Compound	Space group	Case	Theory	Remark	Formation energy [eV]
scandium tantalum carbide (ScTaC₂)	R3̄m	neutral Ta-on-Sc antisite (TaSc), 28-atom cell, μi = μi(pure element)	PW91	doubtful: it includes the strain energy of another functional's geometry	-0.27